Computed values

With DFT-PBEsol, we obtain for phosphorus impurity at the (11-24)[1-100] symmetric tilt boundary in hexagonal close-packed ruthenium (one solute atom per 0.65 nm²) (remark: only its sign in r2SCAN was checked against measurements) a Rice-Wang strengthening energy per solute atom (positive = strengthening, negative = embrittling), solute in its most stable site on either fracture surface of -1.13 eV.

With DFT-PBEsol, we obtain for interstitial N at the coincidence interface of tetragonal MoSi2(110) with bcc Ta(110) (one solute atom per 1.06 nm², matched at 3:7 surface cells, rotated by 24.7°, Ta strained by 1.4% and -3.1%) (remark: the same calculation in r2SCAN missed its lab check; an idealized interface, with no sites tried inside the Ta; the conductor would break within itself first) a Rice-Wang embrittlement energy per solute atom, signed negative for embrittlers and positive for cohesion enhancers, solute ending up on the Ta fracture surface of -0.83 eV.